First-principles data

## willemite-II trisilicon tetranitride [#220]
PBEsol results
remark: doubtful: it includes the strain energy of another functional's geometry
energy relative to the P63/m structure: 81.76 meV/atom

## tritin tetranitride [#220]
LAK results
remark: doubtful: it includes the strain energy of another functional's geometry
energy relative to the P63/m structure: 35.52 meV/atom

## beta-trigermanium tetranitride [#176], started as P63
PBE results
remark: doubtful: it includes the strain energy of another functional's geometry
energy relative to the P63/m structure: 0.02 meV/atom